Simulation summary

At the PBEsol on r2SCAN+rVV10 geometries level, a free-standing (110) slab of tetragonal (P42/nmc) HfO2 with 4 cation layers (2 oxygen per 26 Å² of each face exchanged for 2 fluorine apiece, indices for lattice parameters 3.6, 3.6 and 5.2 Å) (remark: not checked against measurements; the film left that phase as it relaxed, and what it became depends on the search) shows an excess energy per surface area (mean of both faces, relative to the crystal and free HF and H2O at 0 K) of -1.520 J/m², an energy relative to the bulk monoclinic (P21/c) phase and free HF and H2O at 0 K of -481.9 meV per cation and a magnitude of the difference between its faces' vacuum levels of 0.00 eV.
At the CCSD(T)//ωB97X-D3(BJ) level, the CF3CHCH + F dissociation channel of the isolated CF3CH=CHF molecule (parent molecule: (E)-1,3,3,3-tetrafluoropropene) (remark: not checked against measurements) shows a bond dissociation energy at 0 K of 5.29 eV.
According to DFT (r2SCAN), an O atom (bonded to 4 In; 2.71 Å from the defect) at an O vacancy (charge 0; the missing O was bonded to 4 In; nearest metals In at 1.8 Å, In at 2.2 Å, In at 2.3 Å, In at 2.5 Å and In at 3.7 Å) in amorphous In-Ga-Zn oxide (In:Ga:Zn = 5:1:3) (remark: not checked against measurements; a learned potential made the glass; with the core hole its sign may differ) has an initial-state O 1s binding-energy shift (relative to its element's mean in the defect-free film) of 0.15 eV and an initial-state O 1s binding-energy shift (relative to the same atom without the defect) of -0.09 eV.
At the r2SCAN-D4//PBE0-D3(BJ) level, the gas-phase reaction TaCl4(OiPr) → TaCl4(OH) + propene (remark: not checked against measurements) shows an activation enthalpy at 298 K (one step) of 150.5 kJ/mol.
According to DFT (r2SCAN), AlAs (F-43m) (in tension along [100], other stresses relaxed) has a stiffness of the softest long-wavelength acoustic wave (at 30% tensile strain) of 2.1 GPa.
At the PBEsol on rescaled r2SCAN geometries level, the Pt-Pt pair (Pt on Ni's site) in NiSi (Pnma) (MnP type structure, 96-site supercell, 2.82 Å apart, on lattice sites 2.69 Å apart, sharing 2 host neighbours) (remark: not checked against measurements) shows a binding energy (positive if they attract) of -0.031 eV.
According to r2SCAN + T-matrix and Boltzmann transport, a substitutional Zn impurity at the Al site in AlSb (No. 216) (q = -1, defect density 1×10²⁰ cm⁻³, without phonon-carrier scattering) (remark: this method missed its lab check on dopants that give free carriers; the defect's scattering is probably a little low) has a mean phonon-defect scattering rate (0.5 THz) of 0.011 ns⁻¹, a mean phonon-defect scattering rate (1 THz) of 0.33 ns⁻¹, a mean phonon-defect scattering rate (1.5 THz) of 13 ns⁻¹, a mean phonon-defect scattering rate (2 THz) of 34 ns⁻¹ and a mean phonon-defect scattering rate (3 THz) of 22 ns⁻¹.
At the DFT (LDA) level, wurtzite AlN doped with 25% Nd on the cation sites (zero stress, one Al36Nd12N48 special quasirandom structure (SQS)) shows a static permittivity perpendicular to c (at fixed strain) of 11.88 and a static permittivity along c (at fixed strain) of 14.06.
According to r2SCAN+rVV10, the reaction HfCp(OMe)3 → Hf(C5H5)(OMe)2* + OMe* (HfCp(OMe)3 = (cyclopentadienyl)trimethoxohafnium) at a full inhibitor layer of acetylacetone (enol) (bound by Hacac → C5H7O2* + ½ H2; 2.7 per nm²) on clean W(110) surface (supercell area of 1.48 nm²) has a Bader charge of the reacting W atom at the transition state of 0.36 e, a Bader charge of the reacting Hf atom at the transition state of 2.54 e and a Bader charge of the reacting O atom at the transition state of -1.20 e.
According to HSE06 on r2SCAN geometries, Zr-doped ZnO (P63mc, 2.78% of Zn sites substituted, 1.2×10²¹ cm⁻³) (periodic neutral impurities, r2SCAN lattice of the undoped host, spin-orbit coupling neglected) (remark: this method missed its lab check) has a rise of the absorption edge (undoped host with as many electrons in rigid bands) of 1.887 eV, an optical effective mass (undoped host with as many electrons in rigid bands) of 0.533 m_e and a unscreened plasma energy (undoped host with as many electrons in rigid bands) of 2.47 eV.
At the PBEsol ΔSCF on r2SCAN geometries level, a substitutional S impurity at the O site in ordered Hf0.5Zr0.5O2 (No. 7) (polar orthorhombic phase, Hf and Zr in alternate (001) planes, charge +2, on the O site with 2 Hf at 2.04 to 2.13 Å and 1 Zr at 2.17 Å, atom: Hf with 6 O at 1.97 to 2.20 Å and 1 S at 2.45 Å, 2.4 Å from the defect) (remark: such values missed their lab check, which had only other elements; the frozen core may make Hf's shifts 10 to 20% too large) shows a core-level Hf 4f binding-energy shift (relative to the perfect crystal) of 0.09 eV.
According to r2SCAN ΔSCF, a substitutional B impurity at the Si site adjacent to a substitutional O impurity at the N site in beta-Si3N4 (charge 0, on the N site with 3 Si at 1.73 Å, atom: B with 3 N at 1.47 to 1.51 Å, part of the defect) (remark: such values missed their lab check, which had only other elements) has a core-level B 1s binding-energy shift (relative to B on Si's site at charge -1) of 0.60 eV, an initial-state part of the B 1s shift (relative to B on Si's site at charge -1) of 0.56 eV and a final-state (screening) part of the B 1s shift (relative to B on Si's site at charge -1) of 0.04 eV.
At the scalar-relativistic r2SCAN level, an isolated neutral Ge–Y atom pair (most stable electronic state found, plus sign indicates excess positive charge on the Y side) shows a dipole moment (0.7 Å apart) of 3.71 D, a dipole moment (0.8 Å apart) of 4.75 D, a dipole moment (0.9 Å apart) of 5.01 D, a dipole moment (1 Å apart) of 5.11 D, a dipole moment (1.1 Å apart) of 5.13 D and a dipole moment (1.2 Å apart) of 5.13 D.
At the ωB97X-D3(BJ) (ωB97X-V for some structures) level, the gas-phase oxygen transfer Ru(PhEt) + N2O → RuO(PhEt) + N2 (PhEt: ethylbenzene) shows a transition-state entropy at 298 K and 1 bar (relative to the separated reactants, triplet path, step 2 of 2) of -149.8 J/(mol K) and a zero-point contribution to the transition-state enthalpy (relative to the separated reactants, triplet path, step 2 of 2) of -3.2 kJ/mol.
At the PBE0-D3(BJ)//ωB97X-D3(BJ) level, electron-impact cracking of Mo(O)HCl gas to Mo(O)H⁺ + Cl + 2e⁻ (remark: not checked against measurements) shows a thermochemical threshold energy at 0 K of 12.59 eV.
According to PBEsol with a finer k-mesh on r2SCAN+rVV10 geometries, a shorted metal-ferroelectric-metal structure of Pca2_1 HfO2(001) with Al(111) as top and bottom electrodes (single-domain slab with 8 cation planes, fcc aluminum strained to fit it, atomically abrupt interfaces, polarization measured from the cubic fluorite structure) (remark: the same calculation in HSE06 missed its lab check; the electrode is strained by up to 7.3%) has an electron barrier (interface that the polarization points away from) of 1.54 eV, an electron barrier (interface that the polarization points toward) of 1.58 eV, a hole barrier (interface that the polarization points away from) of 2.83 eV and a hole barrier (interface that the polarization points toward) of 2.79 eV.
According to ωB97M-V without VV10//ωB97X-D3(BJ), gaseous RhH(PF3) (name: hydrido(trifluorophosphine)rhodium) has a dipole moment of 3.50 D.
According to RPBE + Boltzmann transport with electron-phonon scattering, fluorite-type LaH2 (No. 225) (remark: the same calculation in r2SCAN missed its lab check on Hall coefficients for a constant mean free path; may not be converged) has an ordinary weak-field Hall coefficient at 295 K (negative if electron-like) of -0.080 ×10⁻¹⁰ m³/C and a phonon-limited Hall mobility at 295 K of 0.41 cm²/(V s).
At the r2SCAN+rVV10 level, polar orthorhombic (Pca21) HfO2 with Al on 6.25% of the cation sites and compensating vacancies on 1.56% of the O sites (Hf30Al2O63 SQS (one configuration), (001) film strained biaxially by -2%, collective polarization reversal, o-t-o path) (remark: this method missed its lab check; real films switch at far lower fields) shows an intrinsic coercive field from the path's steepest slope (forward) of 11.6 MV/cm and an intrinsic coercive field from the path's steepest slope (backward) of 10.0 MV/cm.
At the ωB97M-V//ωB97X-D3(BJ) level, the gas-phase dissociative ionization e⁻ + Hf(vinyl)(OMe)3 → Hf(vinyl)(OMe)2⁺ + OCH3 + 2 e⁻ (remark: not checked against measurements) shows a thermochemical threshold energy at 0 K of 10.97 eV.
According to r2SCAN+rVV10, Zr-doped wurtzite Al0.75Sc0.25N with Zr on 18.8% of cation sites and charge-compensating vacancies on 6.25% of cation sites (zero stress, one Al24Sc12Zr9N48 special quasirandom structure (SQS)) has a static permittivity perpendicular to c (at fixed strain) of 10.96 and a static permittivity along c (at fixed strain) of 26.96.
At the CCSD(T)//ωB97X-D3(BJ) level, the gas-phase ion-pair formation e⁻ + SiMe(NH2) → Si(NH2)⁺ + CH3⁻ + e⁻ (remark: not checked against measurements) shows a thermochemical threshold energy at 0 K of 9.86 eV.
According to DFT (r2SCAN), an In atom (bonded to 6 O at 2.10 to 2.26 Å) in a-InGaZnO4 (low density, 5.53 g/cc) (pristine, quenched model 1) (remark: such values missed their lab check, which had only other elements; a learned potential made the glass) has a quadrupole coupling C_Q of ¹¹⁵In of 186 MHz and a field-gradient asymmetry η of 0.67.
According to HSE06 ΔSCF on r2SCAN+rVV10 geometries, an O atom (bonded to C, and to Al of the surface; accepting an H bond from O) of intact adsorbed acetylacetone (enol) on clean α-Al2O3(0001) surface (coverage = 0.73/nm2) (remark: at best metastable, as a reacted form is lower; less sure, as electrons probably drifted into a level that the hole pulls down) has a core-level O 1s binding energy (from the vacuum level of the adsorbate-free surface, calibrated to one measured line) of 538.05 eV and a core-level O 1s binding-energy shift (relative to the substrate's own line) of 2.81 eV.